Task: estimate the r²SCAN result for near-interface V_O for SiO<sub>2</sub> on the polar c-plane faces of 4H-SiC (3.1 Å inside the amorphous SiO<sub>2</sub> layer from interface 1, which it forms with the Si face ((0001)) of 4H-SiC, at a site with 2 bonds to Si) (remark: one site in one model; the same calculation in HSE06 missed its lab check).
Answer: Fermi level above the 4H-SiC VBM at which charge states +2 and 0 have equal formation energy 0.16 eV

Task: estimate the r²SCAN result for a near-interface O vacancy in Al<sub>2</sub>O<sub>3</sub>/4H-SiC(0001) (3.4 Å inside the a-Al<sub>2</sub>O<sub>3</sub> layer, measured from interface 1 with the Si-face (0001) of 4H-SiC, site bonded to 3 Al atoms) (remark: one site in one model; a metastable level in HSE06; includes a wider rearrangement of the stack; not converged with the cell's size; the same calculation in HSE06 missed its lab check).
Answer: Fermi level above the 4H-SiC VBM at which charge states +1 and 0 have equal formation energy 0.83 eV